r²SCAN gives Ag5AuZn6 [Immm] an unscreened plasma energy of the conduction electrons of 8.58 eV, a lowest principal unscreened plasma frequency of 8.29 eV, a localized surface plasmon resonance quality factor −ε$_{1}$/ε$_{2}$ at 633 nm of 2.2, a total solar absorptance of an opaque surface of 17 %, a T$_{vis}$ of a 10 nm film of 40 % and a width of the hyperbolic region of 0.00 eV.

r²SCAN predicts that CaNiSi [P213] has an unscreened plasma energy of the conduction electrons of 2.62 eV, a ħω of the lowest plasmon of 13.96 eV, a localized surface plasmon resonance quality factor −ε$_{1}$/ε$_{2}$ at 633 nm of 0.13, a total solar absorptance of an opaque surface of 43 %, a T$_{vis}$ of a 10 nm film of 25 % and an average interband ε₂ between 800 and 2500 nm of 33.

r²SCAN gives ZrSn$_{2}$ [Fddd] an unscreened plasma energy of the conduction electrons of 4.70 eV, a lowest principal unscreened plasma frequency of 4.53 eV, a ħω of the lowest plasmon of 15.48 eV, a total solar absorptance of an opaque surface of 43 %, a T$_{vis}$ of a 10 nm film of 20 % and a width of the hyperbolic region of 0.00 eV.

r²SCAN gives VGeSb [P4/nmm] an unscreened plasma energy of the conduction electrons of 1.73 eV, a lowest principal unscreened plasma frequency of 1.56 eV, a ħω of the lowest plasmon of 18.54 eV, a total solar absorptance of an opaque surface of 48 %, a T$_{vis}$ of a 10 nm film of 15 % and a width of the hyperbolic region of 0.00 eV.

r²SCAN predicts that YW2Si2 [I4/mmm] has an unscreened plasma energy of the conduction electrons of 4.43 eV, a lowest principal unscreened plasma frequency of 4.31 eV, a ħω of the lowest plasmon of 19.19 eV, a total solar absorptance of an opaque surface of 45 %, a T$_{vis}$ of a 10 nm film of 21 % and a width of the hyperbolic region of 0.00 eV.

r²SCAN gives Nb2CoAu [P4/mmm] an unscreened plasma energy of the conduction electrons of 5.32 eV, a lowest principal unscreened plasma frequency of 3.93 eV, a ħω of the lowest plasmon of 12.74 eV, a localized surface plasmon resonance quality factor −ε$_{1}$/ε$_{2}$ at 633 nm of 0.15, a total solar absorptance of an opaque surface of 36 % and a T$_{vis}$ of a 10 nm film of 19 %.

r²SCAN gives ThMgSn [I4/mmm] an unscreened plasma energy of the conduction electrons of 3.37 eV, a lowest principal unscreened plasma frequency of 2.23 eV, a ħω of the lowest plasmon of 13.62 eV, a total solar absorptance of an opaque surface of 47 %, a T$_{vis}$ of a 10 nm film of 22 % and a width of the hyperbolic region of 0.00 eV.

r²SCAN predicts that Au$_{2}$ZnAl [Cm] has an unscreened plasma energy of the conduction electrons of 7.21 eV, a lowest principal unscreened plasma frequency of 5.74 eV, a localized surface plasmon resonance quality factor −ε$_{1}$/ε$_{2}$ at 633 nm of 1.1, a total solar absorptance of an opaque surface of 27 %, a T$_{vis}$ of a 10 nm film of 24 % and a width of the hyperbolic region of 0.00 eV.